LaSe (lanthanum monoselenide), (110) film, around 8 angstroms thick, outermost lanthanum swapped out for yttrium by PBEsol -> average nearest-neighbour interatomic distance 2.871 angstrom, thickness between the outermost atoms 6.415 angstrom, nearest-neighbor distance between a substituted site and the rest of the film 2.731 angstrom
ZrSnTe in P4/nmm, (100) surface, 6.2 Å film by PBE -> average nearest-neighbour interatomic distance 2.962 angstrom, extent of the slab's atomic coordinates along the surface normal 4.448 angstrom, separation of the closest pair of atoms 2.870 angstrom
NaZnP in P4/nmm, (100) surface, 6.0 Å film by PBEsol -> average nearest-neighbour interatomic distance 2.560 angstrom, extent of the slab's atomic coordinates along the surface normal 4.295 angstrom, separation of the closest pair of atoms 2.291 angstrom
Sb4S3Se3 in Pmc21, sheet, 2 layers by PBE+D3(BJ) -> average nearest-neighbour interatomic distance 2.610 angstrom, thickness between the outermost atoms 10.78 angstrom, mean interlayer d-spacing 5.710 angstrom